Relaxed structures from a DFT study of the In vacancy at the In core of the 90° Shockley partial in InP (F-43m)

They can include metastable forms and reference structures, such as a clean host or a free molecule. Learned potentials proposed many of the starting structures, and made any amorphous part.

The defect in the dipole's cell (In287P288, charge +2, net moment 1 μB), relaxed in r2SCAN:
575
Lattice="20.4103 -20.5032 0.021 22.9027 20.5032 -0.0398 0 0 16.707" pbc="T T T"
In 23.692 -16.662 0.018
P 23.547 -14.106 0.011
In 18.713 -13.242 0.011
In 25.933 -13.223 0.025
P 11.417 -10.693 0.021
P 18.677 -10.679 0.009
P 25.89 -10.67 0.01
In 13.835 -9.802 0.014
In 21.092 -9.826 0.008
In 28.283 -9.806 0.012
P 21.128 -7.265 0.005
P 28.303 -7.253 0.007
P 13.868 -7.222 0.014
In 16.309 -6.39 0.01
In 23.539 -6.402 0.004
In 30.702 -6.411 0.025
In 9.008 -6.346 0.006
P 37.712 -3.916 -0.002
P 16.412 -3.826 0.02
P 23.67 -3.84 -0.002
P 30.781 -3.847 0.008
In 18.865 -2.994 0.008
In 26.077 -2.958 -0.008
P 3.678 -0.44 0.026
P 19.168 -0.443 0.04
In 21.62 0.432 0.001
In 14.062 0.566 0.009
P 36.899 2.931 -0.009
P 14.779 3.037 -0.012
P 21.997 2.975 -0.005
In 17.215 3.825 -0.012
In 24.431 3.857 -0.011
P 31.874 6.344 0.036
P 17.372 6.383 0.001
P 24.571 6.414 -0.006
In 19.773 7.248 -0.007
In 34.305 7.226 -0.009
In 12.668 7.311 -0.017
In 26.999 7.262 -0.002
P 12.658 9.841 -0.012
P 19.823 9.807 0.002
P 27.057 9.829 -0.008
In 15.055 10.658 0.034
In 22.222 10.679 -0.012
In 29.481 10.688 0.004
P 22.195 13.243 -0.018
P 29.487 13.266 -0.02
In 17.407 14.041 -0.004
In 24.601 14.098 -0.026
In 19.663 17.498 -0.034
In 8.725 0.535 0.086
In 31.854 3.765 0.108
In 10.396 3.961 0.092
P 15.017 13.202 0.089
In 33.189 -3.076 0.288
P 33.943 -0.606 0.899
P 36.019 -0.623 1.738
P 30.024 -0.492 2.002
In 25.308 0.442 1.992
In 40.914 0.446 2.028
In 23.263 17.511 2.042
P 22.934 20.064 2.026
P 17.669 -17.511 2.085
In 20.082 -16.654 2.09
P 19.936 -14.1 2.093
P 27.136 -14.101 2.097
In 15.034 -13.28 2.099
In 22.34 -13.246 2.093
P 15.035 -10.698 2.099
P 22.294 -10.689 2.091
P 29.459 -10.666 2.096
In 31.863 -9.869 2.093
In 10.208 -9.802 2.11
In 17.46 -9.829 2.098
In 24.693 -9.826 2.094
P 17.503 -7.258 2.102
P 24.719 -7.27 2.088
P 31.847 -7.335 2.095
P 10.224 -7.215 2.1
In 19.931 -6.41 2.094
In 27.115 -6.413 2.089
In 12.638 -6.29 2.078
P 27.213 -3.857 2.075
P 5.268 -3.828 2.09
P 20.059 -3.848 2.096
P 12.652 -3.696 2.057
In 36.524 -3.135 2.101
In 7.702 -2.98 2.094
In 15.143 -2.951 2.079
In 22.487 -2.979 2.08
In 29.611 -3.034 2.092
P 7.454 -0.413 2.094
P 15.346 -0.385 2.05
P 22.846 -0.431 2.058
In 4.934 0.437 2.079
In 17.884 0.432 2.077
P 11.421 2.778 2.053
P 4.491 2.97 2.079
P 18.368 2.959 2.076
P 25.658 2.985 2.059
In 35.552 3.705 2.077
In 6.871 3.849 2.079
In 20.795 3.832 2.072
In 28.126 3.812 2.069
In 13.617 3.962 2.068
P 35.51 6.301 2.067
P 20.953 6.39 2.082
P 28.218 6.379 2.078
P 13.819 6.488 2.081
In 30.659 7.216 2.127
In 9.099 7.299 2.071
In 16.224 7.267 2.091
In 23.363 7.265 2.079
P 16.245 9.813 2.114
P 23.423 9.827 2.078
P 30.695 9.799 2.092
In 18.637 10.667 2.091
In 25.837 10.684 2.076
P 18.6 13.221 2.091
P 25.825 13.251 2.064
In 20.988 14.089 2.072
In 28.244 14.106 2.066
P 20.872 16.648 2.053
In 34.231 -6.521 2.224
P 33.029 2.878 2.247
P 34.171 -3.985 2.413
In 32.337 0.413 2.64
P 39.617 -0.432 4.046
In 28.791 0.424 4.034
In 37.121 0.426 3.987
In 10.425 3.946 4.034
P 3.681 -0.449 4.125
P 26.393 -0.437 4.123
P 11.463 -0.232 4.055
In 1.24 0.432 4.132
In 21.612 0.43 4.137
In 8.642 0.536 4.136
In 14.186 0.555 4.125
P 14.806 3.045 4.138
P 21.999 2.972 4.147
P 36.873 2.966 4.144
In 24.436 3.84 4.144
In 39.318 3.83 4.125
P 24.482 16.651 4.133
In 19.665 17.529 4.128
P 21.289 -17.525 4.175
In 23.686 -16.664 4.176
P 16.29 -14.113 4.178
P 23.537 -14.113 4.18
In 18.71 -13.253 4.177
In 25.927 -13.254 4.175
P 11.417 -10.705 4.191
P 18.68 -10.692 4.178
P 25.866 -10.704 4.18
In 28.254 -9.852 4.18
In 13.828 -9.79 4.178
In 21.094 -9.836 4.177
P 21.133 -7.276 4.174
P 28.247 -7.315 4.18
P 13.851 -7.2 4.165
In 30.66 -6.576 4.189
In 16.292 -6.362 4.179
In 23.539 -6.409 4.173
In 9.004 -6.342 4.193
P 30.635 -4.056 4.166
P 23.664 -3.851 4.164
P 37.725 -3.891 4.2
P 8.991 -3.753 4.192
P 16.372 -3.786 4.18
In 3.988 -3.005 4.17
In 18.84 -2.974 4.169
In 26.069 -2.985 4.159
In 11.436 -2.816 4.184
P 19.122 -0.42 4.156
P 29.329 2.941 4.178
P 8.059 3.028 4.18
In 17.234 3.842 4.17
P 31.868 6.336 4.239
P 17.374 6.397 4.184
P 24.574 6.402 4.158
P 10.285 6.481 4.165
In 34.305 7.21 4.161
In 12.661 7.335 4.168
In 19.777 7.251 4.173
In 27 7.255 4.161
P 19.824 9.807 4.176
P 27.056 9.823 4.161
P 12.648 9.865 4.179
In 15.061 10.637 4.21
In 22.221 10.677 4.168
In 29.479 10.684 4.173
P 22.191 13.237 4.159
P 29.484 13.264 4.157
In 17.409 14.057 4.184
In 24.595 14.091 4.151
In 31.836 3.757 4.33
P 15.038 13.174 4.264
In 32.921 -3.111 4.491
P 32.233 -0.625 5.128
P 30.149 -0.623 5.945
P 36.145 -0.496 6.132
In 40.878 0.433 6.137
P 17.517 -7.253 6.249
P 20.067 -3.844 6.24
In 29.573 -3.118 6.239
In 22.493 -2.978 6.247
P 7.309 -0.418 6.165
P 22.829 -0.43 6.219
In 4.846 0.432 6.201
In 17.911 0.447 6.25
In 25.263 0.454 6.225
P 4.46 2.971 6.242
P 18.416 2.973 6.245
P 25.633 2.994 6.241
In 20.835 3.836 6.241
In 28.087 3.838 6.236
In 6.832 3.864 6.246
In 9.078 7.306 6.236
In 23.38 7.262 6.248
P 25.812 13.238 6.241
In 20.991 14.102 6.244
In 28.227 14.087 6.241
P 20.866 16.662 6.221
In 23.258 17.521 6.217
P 22.928 20.075 6.167
P 17.641 -17.521 6.256
In 20.06 -16.666 6.257
P 19.923 -14.11 6.267
P 27.117 -14.09 6.269
In 22.329 -13.254 6.266
In 15.08 -13.239 6.269
P 15.055 -10.67 6.259
P 22.285 -10.696 6.269
P 29.456 -10.657 6.27
In 10.21 -9.817 6.283
In 17.478 -9.818 6.262
In 24.682 -9.833 6.264
In 31.857 -9.847 6.293
P 24.705 -7.278 6.265
P 31.848 -7.311 6.301
P 10.222 -7.231 6.279
In 19.942 -6.404 6.256
In 27.102 -6.436 6.268
In 12.647 -6.325 6.263
P 27.176 -3.884 6.262
P 5.227 -3.85 6.266
P 12.681 -3.727 6.262
In 7.641 -2.979 6.255
In 36.522 -3.043 6.273
In 15.168 -2.9 6.28
P 15.375 -0.328 6.279
P 11.436 3.121 6.273
In 35.651 3.83 6.276
In 13.834 3.955 6.288
P 20.972 6.397 6.255
P 28.205 6.397 6.257
P 35.562 6.389 6.251
P 13.831 6.488 6.259
In 30.644 7.235 6.304
In 16.236 7.284 6.28
P 16.248 9.826 6.301
P 23.426 9.823 6.254
P 30.689 9.809 6.268
In 18.645 10.667 6.265
In 25.839 10.673 6.25
P 18.609 13.217 6.264
In 34.244 -6.51 6.367
In 11.38 0.608 6.394
P 33.221 2.936 6.427
P 34.199 -3.967 6.483
In 33.853 0.462 6.812
P 26.566 -0.421 8.247
In 29.072 0.436 8.186
In 37.395 0.4 8.166
P 21.27 -17.529 8.345
In 23.661 -16.662 8.344
In 25.916 -13.214 8.342
P 13.881 -7.245 8.326
In 16.316 -6.395 8.337
P 16.438 -3.829 8.311
P 23.667 -3.833 8.341
In 11.295 -3.03 8.323
In 18.887 -2.982 8.333
In 26.075 -2.955 8.34
P 3.688 -0.431 8.326
P 19.216 -0.434 8.282
P 39.8 -0.444 8.276
In 1.221 0.426 8.31
In 21.653 0.438 8.301
P 36.902 2.93 8.344
P 22.017 2.982 8.333
P 29.359 2.973 8.306
In 39.323 3.841 8.322
In 24.443 3.856 8.333
P 24.572 6.411 8.343
P 10.256 6.51 8.336
In 26.997 7.248 8.349
In 34.303 7.219 8.345
In 12.66 7.31 8.348
In 19.829 7.296 8.35
P 12.653 9.841 8.349
P 27.041 9.811 8.345
In 22.241 10.7 8.343
P 29.436 13.217 8.338
P 22.197 13.259 8.336
In 17.409 14.044 8.349
In 24.602 14.104 8.33
P 24.484 16.666 8.312
In 19.668 17.501 8.319
P 16.296 -14.103 8.361
P 23.535 -14.106 8.353
In 18.716 -13.245 8.36
P 11.417 -10.7 8.376
P 18.679 -10.682 8.355
P 25.884 -10.663 8.352
In 13.839 -9.822 8.352
In 21.093 -9.826 8.356
In 28.276 -9.794 8.35
P 21.129 -7.262 8.351
P 28.301 -7.243 8.358
In 8.947 -6.427 8.367
In 23.538 -6.397 8.352
In 30.702 -6.408 8.377
P 8.861 -3.865 8.363
P 37.716 -3.912 8.352
P 30.781 -3.844 8.362
In 3.99 -2.99 8.357
P 10.494 -0.558 8.388
In 8.156 0.456 8.397
P 7.961 3.006 8.354
P 15.002 3.125 8.36
In 17.376 3.925 8.356
In 10.294 3.987 8.356
P 31.872 6.34 8.389
P 17.436 6.462 8.363
P 19.844 9.845 8.357
In 15.052 10.661 8.39
In 29.463 10.651 8.358
P 15.018 13.206 8.444
In 14.467 0.628 8.519
In 31.851 3.762 8.461
In 33.191 -3.075 8.642
P 33.946 -0.605 9.254
In 12.035 0.682 9.932
P 36.024 -0.62 10.091
P 12.762 -3.774 10.332
In 25.31 0.445 10.339
P 17.67 -17.511 10.44
In 20.083 -16.654 10.445
P 19.936 -14.1 10.447
P 27.092 -14.055 10.437
In 22.34 -13.245 10.446
P 15.039 -10.704 10.445
P 22.292 -10.687 10.444
P 29.446 -10.633 10.443
In 31.858 -9.859 10.448
In 17.464 -9.831 10.445
In 24.69 -9.822 10.443
P 17.506 -7.258 10.439
P 24.714 -7.265 10.44
P 31.847 -7.327 10.449
In 12.676 -6.359 10.404
In 19.933 -6.404 10.44
In 27.111 -6.408 10.441
P 20.065 -3.838 10.433
P 27.206 -3.85 10.429
In 15.27 -2.957 10.408
In 22.493 -2.969 10.427
In 29.606 -3.03 10.444
P 30.014 -0.488 10.354
P 15.813 -0.446 10.423
P 22.849 -0.42 10.394
In 18.201 0.432 10.441
In 40.934 0.447 10.384
P 4.409 2.971 10.428
P 18.478 2.983 10.441
P 25.66 2.989 10.415
P 11.442 3.114 10.417
In 35.553 3.702 10.431
In 28.127 3.813 10.424
In 6.754 3.909 10.398
In 20.874 3.856 10.437
In 13.808 4.001 10.411
P 35.512 6.298 10.422
P 20.989 6.411 10.439
P 28.22 6.38 10.434
P 13.848 6.523 10.445
In 9.053 7.341 10.406
In 23.391 7.278 10.437
P 23.432 9.837 10.434
P 30.697 9.795 10.448
In 18.649 10.684 10.447
In 25.843 10.686 10.433
P 18.604 13.235 10.447
P 25.816 13.249 10.423
In 20.993 14.1 10.429
In 28.231 14.099 10.428
P 20.874 16.658 10.411
In 23.263 17.52 10.404
P 22.964 20.077 10.386
In 15.038 -13.285 10.45
In 10.211 -9.808 10.468
P 10.234 -7.22 10.451
P 5.236 -3.84 10.455
In 36.526 -3.132 10.455
In 7.659 -2.976 10.479
In 4.786 0.431 10.478
In 30.661 7.213 10.483
In 16.256 7.3 10.45
P 16.254 9.84 10.472
In 34.232 -6.517 10.579
P 7.234 -0.425 10.582
P 33.027 2.878 10.601
P 34.172 -3.981 10.768
In 32.331 0.414 10.991
P 12.262 -0.46 12.212
In 37.127 0.428 12.341
P 39.625 -0.428 12.399
In 28.782 0.425 12.391
P 21.275 -17.524 12.543
P 16.292 -14.109 12.536
P 23.528 -14.108 12.543
In 18.713 -13.249 12.534
In 25.912 -13.239 12.545
P 11.42 -10.708 12.549
P 18.678 -10.685 12.534
P 25.86 -10.691 12.537
In 13.837 -9.807 12.531
In 21.093 -9.831 12.533
In 28.248 -9.843 12.54
P 21.126 -7.268 12.53
P 28.243 -7.306 12.534
P 13.868 -7.224 12.517
In 30.656 -6.57 12.543
In 16.31 -6.388 12.533
In 23.535 -6.404 12.529
In 9.033 -6.299 12.538
P 30.632 -4.051 12.518
P 16.424 -3.818 12.534
P 23.655 -3.843 12.522
P 9.069 -3.687 12.533
In 3.984 -2.996 12.543
In 11.613 -2.954 12.465
In 18.883 -2.976 12.528
In 26.063 -2.981 12.517
P 26.379 -0.43 12.484
In 1.229 0.434 12.532
In 14.681 0.421 12.518
In 21.706 0.435 12.53
P 29.326 2.942 12.536
P 14.896 2.987 12.479
P 22.033 2.983 12.53
P 36.877 2.968 12.499
P 7.923 3.113 12.497
In 17.29 3.848 12.514
In 39.323 3.834 12.482
In 24.46 3.851 12.513
In 10.274 4.035 12.48
P 17.398 6.403 12.534
P 24.589 6.413 12.521
P 10.256 6.552 12.489
In 34.305 7.208 12.516
In 12.659 7.343 12.525
In 19.796 7.259 12.525
In 27.014 7.267 12.52
P 19.831 9.815 12.53
P 27.07 9.837 12.517
P 12.646 9.873 12.531
In 22.228 10.683 12.524
In 29.494 10.704 12.527
P 22.194 13.243 12.517
P 29.51 13.289 12.508
In 17.41 14.06 12.542
In 24.597 14.096 12.511
P 24.48 16.656 12.496
In 19.665 17.533 12.487
In 23.668 -16.658 12.555
P 37.726 -3.888 12.556
P 3.667 -0.44 12.585
P 19.258 -0.432 12.585
In 8.363 0.617 12.636
P 31.868 6.335 12.597
In 15.06 10.643 12.568
P 15.038 13.179 12.62
In 31.834 3.757 12.685
In 32.919 -3.109 12.844
P 32.228 -0.623 13.479
In 11.091 0.661 14.102
P 30.145 -0.623 14.299
P 36.142 -0.495 14.482
In 40.867 0.436 14.502
In 13.774 3.917 14.547
P 17.641 -17.516 14.618
In 20.062 -16.661 14.628
P 19.924 -14.104 14.628
P 27.115 -14.063 14.639
In 22.331 -13.25 14.634
In 15.079 -13.233 14.628
P 15.052 -10.663 14.627
P 22.284 -10.693 14.627
P 29.456 -10.649 14.628
In 10.213 -9.803 14.635
In 17.477 -9.817 14.624
In 24.683 -9.834 14.63
In 31.857 -9.84 14.647
P 17.513 -7.252 14.624
P 24.702 -7.278 14.622
P 10.238 -7.213 14.624
In 19.939 -6.405 14.622
In 27.101 -6.438 14.627
In 12.674 -6.348 14.623
P 27.173 -3.885 14.617
P 5.275 -3.826 14.614
P 12.747 -3.767 14.621
P 20.065 -3.844 14.623
In 29.57 -3.118 14.593
In 15.222 -2.95 14.631
In 22.493 -2.979 14.618
In 36.52 -3.041 14.627
In 7.7 -2.942 14.617
P 22.845 -0.431 14.636
In 25.275 0.455 14.608
P 4.466 2.976 14.616
P 18.406 2.968 14.62
P 25.641 2.997 14.613
P 11.368 3.141 14.559
In 20.828 3.838 14.612
In 28.092 3.844 14.599
In 35.651 3.831 14.63
In 6.826 3.899 14.643
P 20.97 6.396 14.615
P 28.21 6.404 14.617
P 35.563 6.39 14.606
P 13.823 6.458 14.594
In 9.082 7.315 14.609
In 16.224 7.267 14.621
In 23.38 7.266 14.607
P 23.432 9.828 14.609
P 30.694 9.821 14.623
In 18.64 10.658 14.619
In 25.847 10.684 14.606
P 18.607 13.209 14.62
P 25.831 13.251 14.595
In 20.987 14.097 14.601
In 28.25 14.109 14.594
P 20.863 16.658 14.578
In 23.254 17.52 14.579
P 22.911 20.073 14.551
P 31.848 -7.305 14.653
In 34.243 -6.507 14.722
In 4.878 0.439 14.668
In 18.007 0.431 14.663
In 30.647 7.245 14.661
P 16.244 9.812 14.653
P 34.197 -3.965 14.836
P 7.363 -0.392 14.762
P 15.515 -0.397 14.755
P 33.221 2.938 14.781
In 33.85 0.462 15.163
P 11.357 -0.236 16.479
In 29.082 0.435 16.545
In 37.384 0.401 16.52
In 11.419 -2.819 16.636
P 26.58 -0.427 16.617
P 39.783 -0.449 16.631
P 21.291 -17.521 16.71
P 16.293 -14.1 16.719
P 8.987 -3.761 16.7
In 4.009 -2.994 16.704
In 1.215 0.432 16.688
P 8.046 3.014 16.694
P 29.365 2.973 16.663
In 39.318 3.845 16.679
P 10.281 6.492 16.683
P 24.496 16.661 16.662
